Simulation summary

With mBJ, we obtain for Cd3S3Se2Zn2 (R3m, No. 160) (-4.5% axial strain in the [1-100] direction) a mean electron mass of 0.22 electron masses.